ScSeF in C2/m, No. 12
functional: LDA
volume: 17.0 Å^3/atom